DFT results

Formula	System	Method	Remark	Increase in IIR per cell, reported as one line of the same peak amplitude [km/mol]
α-cristobalite SiO2(101) slab bearing 4.9 single silanols (≡Si-OH) per square nanometer of surface	gain peak (mostly the O-H stretch of OH bonded to Zr) in the infrared difference spectrum (after less before, reacting groups only, field normal to the surface, 20 cm-1 line width) of the step Zr-O-H* + HfCl4 → Zr-O-HfCl3* + HCl (earlier: ZrCl4 binds at O-H and loses Cl as HCl, then H2O replaces the grafted group's Cl with OH, releasing HCl (three times)), 1.6 nm² surface cell	r2SCAN+rVV10	not checked against measurements; the product may have lower forms	33
Si(100)-(2×1) with the dangling bond of each dimer atom saturated by H	gain peak (mostly the C-H stretch of CH bonded to two C and Hf) in the infrared difference spectrum (after less before, reacting groups only, field normal to the surface, 20 cm-1 line width) of the step Si-H* + Hf(MeCp)2Me(OMe) → Si-Hf(MeCp)2(OMe)* + CH4, 1.2 nm² surface cell	r2SCAN+rVV10	not checked against measurements; the product may have lower forms	2.6